Simulation summary

## an O vacancy with added 2 H near the interface of amorphous SiO2 on amorphous InGaZnO4, 3.3 Å into the amorphous InGaZnO4 from interface 1
DFT-HSE06 results
remark: one site in one model; includes a wider rearrangement of the stack; a lower structure may be missing; the passivant doesn't stay bonded at the defect; an unsure charge correction; not checked against measurements
E_bind (>0 if bound) with respect to 2 separate H_i at 6.0 Å inside a-InGaZnO4, EF at the a-InGaZnO4 valence-band maximum: -0.59 eV
EB (bound if positive) relative to 2 separate interstitial H atoms at 6.0 Å in a-InGaZnO4, for EF = E_midgap(a-InGaZnO4): -0.59 eV
interstitial-H binding energy (positive if bound) relative to 2 separate H_i 6.0 Å into amorphous InGaZnO4, Fermi energy at the a-InGaZnO4 CBM: -0.59 eV

## gaseous CuCp(C2H4), name: (cyclopentadienyl)(ethylene)copper
PBE0-D3(BJ)//ωB97X-D3(BJ) results
remark: not checked against measurements; the ion is at best metastable; a dipole-bound anion wouldn't show in this basis
adiabatic electron affinity (AEA) for forming the rearranged anion: -0.14 eV

## Cu3Pd in #221, γ-line for a rigid shift of 1/2[110] on the (001) plane, between atomic planes 1.84 Å apart
DFT-r2SCAN results
magnitude of the slip vector: 2.597 angstrom

## a 6-atom Cu cluster on bare rutile TiO2(110), unreacted with the surface
HSE06+D3(BJ)//r2SCAN+rVV10 results
remark: the same calculation in r2SCAN+rVV10 missed its lab check; the program warned about an electronic state; depends on the slab's thickness
energy of the heaped or upright form less the flat-lying form: -0.22 eV

## polar orthorhombic (Pca21) ZrO2 with Ti on 6.25% of the cation sites, (111) film at 0% biaxial strain, one quasi-random Zr30Ti2O64 cell
r2SCAN+rVV10 results
remark: not checked against measurements
mean static dielectric constant at fixed strain: 27.6
film k value (static, out-of-plane, fixed strain): 27.1
mean electronic dielectric constant: 5.17
static relative permittivity εr along the long axis a at constant strain: 22.8
ε22^S (static): 29.7
εc at fixed strain (static, polar axis): 30.2

## amorphous Ga2O3, O atom (neighbours Ga at 1.80 Å (which has 4 O), Ga at 1.87 Å (4 O), Ga at 1.93 Å (4 O); 2.11 Å from the defect) at an O vacancy holding one H (charge -1; as H on metal; the missing O was bonded to 3 Ga; nearest metals Ga at 1.6 Å, Ga at 1.9 Å, Ga at 2.4 Å, Ga at 3.2 Å and Ga at 3.5 Å)
HSE06 ΔSCF on r2SCAN geometries results
remark: not checked against measurements; a learned potential made the glass; metals trap two of the electrons, and in HSE06 such forms are almost never as stable as charge +1; without the cell's charged background, about 0.2 eV higher per unit of positive charge
O 1s XPS binding energy shift vs. the mean over O atoms in the defect-free film: 0.10 eV

## neutral Os atom interacting with a neutral Pt atom in vacuum, lowest electronic state found, the interaction energy over the bare nuclei's repulsion
scalar-relativistic r2SCAN results
remark: not checked against measurements; lacks spin-orbit coupling, which matters here
screening function at an interatomic distance of 1.8 Å: 3.23e-05
screening function at an interatomic distance of 2 Å: -6.67e-05
screening function at an interatomic distance of 2.2 Å: -0.000102

## Na3Pt4Ge4 in #217, r2SCAN structure
LAK + Boltzmann transport with a constant mean free path results
remark: not checked against measurements
orbital contribution to the transverse MR ratio (3-axis avg., B·λ = 100 T·nm): 2.3 %
orbital contribution to the transverse MR ratio (3-axis avg., B·λ = 1000 T·nm): 33 %
ordinary (orbital) longitudinal magnetoresistance averaged over three axes at a field–mean-free-path product of 100 T nm: 1.4 %
ordinary (orbital) longitudinal magnetoresistance averaged over three axes at a field–mean-free-path product of 1000 T nm: 17 %